Computed values

a collision-limit estimate on ωB97M(2)//PBE0-D3(BJ) with Lindemann falloff run on the gas-phase reaction Zr(CH3O)(MeCp)2(CH3) → Zr(CH3O)(MeCp)(CH3) + MeCp (remark: not checked against measurements) finished: lg(k_upper / s⁻¹) at 300 °C, 100 Pa of N2 = -14.3
transition-state theory on ωB97M-V//PBE0-D3(BJ) run on gas-phase reaction SeHBr → Se + HBr (remark: not checked against measurements; spin-contaminated; the products need a change of spin) finished: log10 k∞ (s⁻¹) at 200 °C = -9.2, log10 k∞ (s⁻¹) at 300 °C = -5.2, log10 k∞ (s⁻¹) at 400 °C = -2.4
harmonic transition-state theory on r²SCAN+rVV10//rev-vdW-DF2 run on the reaction C2H4* → CH2CH* + H* on Mo(110) precovered with 8.0 O per nm², 1.12 nm² cell (remark: the same calculation in rev-vdW-DF2 missed its lab check on clean surfaces' barriers; the layer rearranges into a higher form than its reference, and a lower one may exist) finished: 200 °C forward rate constant, log10(k/s⁻¹) = 6.3, 300 °C forward rate constant, log10(k/s⁻¹) = 7.5, 400 °C forward rate constant, log10(k/s⁻¹) = 8.3, log₁₀(k_−1/s⁻¹), reverse step, per site with θ = 1 for each reacting adsorbate, T = 300 °C = 7.2
ωB97M-V//ωB97X-D3(BJ) run on gaseous IrClBr, name: bromochloroiridium finished: Ir 5d component of the MO emptied upon vertical ionization = 53 %, Ir 6s component of the MO emptied upon vertical ionization = 40 %, Cl 3p component of the MO emptied upon vertical ionization = 4 %, RMS radius of the vertically ionized orbital = 1.4 Å
PBEsol on rescaled r²SCAN geometries run on Al3Sc in Pm-3m, free-standing 0.65 nm diameter [100] nanowire, 8 atoms per repeat, as Al6Sc2 (remark: this method missed its lab check on elements' work functions) finished: work function = 3.73 eV
HSE06 run on Pca2_1 Hf0.5Zr0.5O2:(Y,Ce) with 12.5% Y and 6.25% Ce on the cation sublattice and 3.12% charge-compensating V_O on the O sublattice, fully relaxed, one Hf13Zr13Y4Ce2O62 special quasirandom structure (SQS), single-domain, x_1 along the long axis and x_3 along P, with P referenced to fluorite (remark: not checked against measurements; the polar phase is strongly distorted; a more distorted form of the stress-free polar phase is lower) finished: piezoelectric modulus e31 = 0.16 C m⁻², piezoelectric modulus e32 = -0.38 C m⁻², piezoelectric modulus e15 = 0.12 C m⁻², piezoelectric modulus e24 = 0.78 C m⁻²
rev-vdW-DF2//r²SCAN+rVV10 run on otherwise clean Si(001)-2×1, strained by +3.0% in its plane, reaction Cl* + H* → HCl(g) (recombinative desorption) at the two atoms of one dimer (Si-Cl and Si-H), 2.51 nm² cell (remark: r2SCAN+rVV10 missed its lab check on barriers; a bare dimer is flat rather than buckled in some state; no saddle was found; on this stretched face a flat dimer may be lower) finished: barrier height = 2.79 eV
scalar-relativistic r²SCAN run on phosphorus–germanium neutral-atom pair in isolation, lowest electronic state found, interaction energy divided by the bare nuclear Coulomb repulsion (remark: not checked against measurements) finished: φ(r = 0.2 Å) = 0.263, φ(r = 0.25 Å) = 0.205, φ(r = 0.3 Å) = 0.160, φ(r = 0.35 Å) = 0.126, φ(r = 0.4 Å) = 0.101, φ(r = 0.45 Å) = 0.0827